| Formula | Symmetry | Method | Bulk modulus [GPa] |
|---|---|---|---|
| Cs3Bi7 | #19 | r²SCAN+rVV10 | 10 |
| CrFe3Si2 | #164 | r²SCAN | 261 |
| orthorhombic WO2 | Pnma | r²SCAN | 243 |
| Tb4Ga2O9 | #14 | r²SCAN | 130 |